DFT results

Within r²SCAN+rVV10, Rb₂PtSe₂ (No. 71) is found to have an RMS atomic displacement (Rb, a axis, 298 K) of 0.136 Å, an rms displacement of Rb along the b axis at 298 K of 0.145 Å, an rms displacement of Rb along c at 298 K of 0.135 Å, an RMS atomic displacement (Pt, a axis, 298 K) of 0.077 Å, an rms displacement of Pt along the b axis at 298 K of 0.092 Å and an rms displacement of Pt along c at 298 K of 0.114 Å.
Pb2Ti4O9F2 (C2/m) was studied in r²SCAN, where its RMS atomic displacement (Pb, a axis, 298 K) equals 0.103 Å, its rms displacement of Pb along the b axis at 298 K equals 0.112 Å, its rms displacement of Pb along c at 298 K equals 0.109 Å, its RMS atomic displacement (Ti, a axis, 298 K) equals 0.070 Å, its rms displacement of Ti along the b axis at 298 K equals 0.066 Å and its rms displacement of Ti along c at 298 K equals 0.073 Å.
TlClO4 (Pnma) was studied in r²SCAN, where its RMS atomic displacement (Tl, a axis, 298 K) equals 0.184 Å, its rms displacement of Tl along the b axis at 298 K equals 0.215 Å, its rms displacement of Tl along c at 298 K equals 0.198 Å, its RMS atomic displacement (Cl, a axis, 298 K) equals 0.171 Å, its rms displacement of Cl along the b axis at 298 K equals 0.184 Å and its rms displacement of Cl along c at 298 K equals 0.170 Å.
KEuSiS4 (P21) was studied in r²SCAN, where its RMS atomic displacement (K, a axis, 298 K) equals 0.191 Å, its rms displacement of K along the b axis at 298 K equals 0.193 Å, its rms displacement of K along c at 298 K equals 0.139 Å, its RMS atomic displacement (Eu, a axis, 298 K) equals 0.100 Å, its rms displacement of Eu along the b axis at 298 K equals 0.114 Å and its rms displacement of Eu along c at 298 K equals 0.117 Å.
Within r²SCAN, DySnGe (No. 63) is found to have an RMS atomic displacement (Ge, a axis, 298 K) of 0.081 Å, an rms displacement of Ge along the b axis at 298 K of 0.110 Å and an rms displacement of Ge along c at 298 K of 0.079 Å.
Mg₆SeS₅ (No. 12) was studied in r²SCAN, where its RMS atomic displacement (Mg, a axis, 298 K) equals 0.096 Å, its rms displacement of Mg along the b axis at 298 K equals 0.096 Å, its rms displacement of Mg along c at 298 K equals 0.097 Å, its RMS atomic displacement (Se, a axis, 298 K) equals 0.079 Å, its rms displacement of Se along the b axis at 298 K equals 0.079 Å and its rms displacement of Se along c at 298 K equals 0.080 Å.
Within r²SCAN, Ba₂AuScO₄ (No. 123) is found to have an rms displacement of Ba along c at 298 K of 0.082 Å, a u_rms of Ba perpendicular to c at 298 K of 0.092 Å, an rms displacement of Au along c at 298 K of 0.070 Å, a u_rms of Au perpendicular to c at 298 K of 0.103 Å, an rms displacement of Sc along c at 298 K of 0.090 Å and a u_rms of Sc perpendicular to c at 298 K of 0.065 Å.
Within r²SCAN, In₂GeS₄ (No. 62) is found to have an RMS atomic displacement (In, a axis, 298 K) of 0.125 Å, an rms displacement of In along the b axis at 298 K of 0.101 Å, an rms displacement of In along c at 298 K of 0.116 Å, an RMS atomic displacement (Ge, a axis, 298 K) of 0.118 Å, an rms displacement of Ge along the b axis at 298 K of 0.126 Å and an rms displacement of Ge along c at 298 K of 0.119 Å.
CsW3Cl9 (P-3) was studied in r²SCAN+U+rVV10, where its rms displacement of Cs along c at 298 K equals 0.170 Å, its u_rms of Cs perpendicular to c at 298 K equals 0.149 Å, its rms displacement of W along c at 298 K equals 0.106 Å, its u_rms of W perpendicular to c at 298 K equals 0.110 Å, its rms displacement of Cl along c at 298 K equals 0.134 Å and its u_rms of Cl perpendicular to c at 298 K equals 0.136 Å.
Within r²SCAN, ScNiGa2 (Cmcm) is found to have an RMS atomic displacement (Sc, a axis, 298 K) of 0.079 Å, an rms displacement of Sc along the b axis at 298 K of 0.077 Å, an rms displacement of Sc along c at 298 K of 0.084 Å, an RMS atomic displacement (Ni, a axis, 298 K) of 0.071 Å, an rms displacement of Ni along the b axis at 298 K of 0.078 Å and an rms displacement of Ni along c at 298 K of 0.081 Å.
Within r²SCAN, sillimanite-type LiZn(SO₄)F is found to have an RMS atomic displacement (Li, a axis, 298 K) of 0.157 Å, an rms displacement of Li along the b axis at 298 K of 0.134 Å, an rms displacement of Li along c at 298 K of 0.123 Å, an RMS atomic displacement (Zn, a axis, 298 K) of 0.094 Å, an rms displacement of Zn along the b axis at 298 K of 0.080 Å and an rms displacement of Zn along c at 298 K of 0.120 Å.
Cs₂RbAs (No. 194) was studied in r²SCAN+rVV10, where its rms displacement of Cs along c at 298 K equals 0.182 Å, its u_rms of Cs perpendicular to c at 298 K equals 0.231 Å, its rms displacement of Rb along c at 298 K equals 0.352 Å, its u_rms of Rb perpendicular to c at 298 K equals 0.171 Å, its rms displacement of As along c at 298 K equals 0.179 Å and its u_rms of As perpendicular to c at 298 K equals 0.166 Å.
Ba₅SnTe₆ (No. 12) was studied in r²SCAN+rVV10, where its RMS atomic displacement (Ba, a axis, 298 K) equals 0.118 Å, its rms displacement of Ba along the b axis at 298 K equals 0.118 Å, its rms displacement of Ba along c at 298 K equals 0.119 Å, its RMS atomic displacement (Sn, a axis, 298 K) equals 0.173 Å, its rms displacement of Sn along the b axis at 298 K equals 0.170 Å and its rms displacement of Sn along c at 298 K equals 0.179 Å.
Within r²SCAN+rVV10, CdBeTe2 (Pna21) is found to have an RMS atomic displacement (Cd, a axis, 298 K) of 0.131 Å, an rms displacement of Cd along the b axis at 298 K of 0.126 Å, an rms displacement of Cd along c at 298 K of 0.125 Å, an RMS atomic displacement (Be, a axis, 298 K) of 0.114 Å, an rms displacement of Be along the b axis at 298 K of 0.115 Å and an rms displacement of Be along c at 298 K of 0.113 Å.
SrZnPF (No. 129) was studied in r²SCAN, where its rms displacement of F along c at 298 K equals 0.104 Å and its u_rms of F perpendicular to c at 298 K equals 0.096 Å.
Within r²SCAN+U, SrCaCoF₇ (No. 62) is found to have an RMS atomic displacement (Co, a axis, 298 K) of 0.090 Å, an rms displacement of Co along the b axis at 298 K of 0.084 Å, an rms displacement of Co along c at 298 K of 0.079 Å, an RMS atomic displacement (F, a axis, 298 K) of 0.144 Å, an rms displacement of F along the b axis at 298 K of 0.130 Å and an rms displacement of F along c at 298 K of 0.125 Å.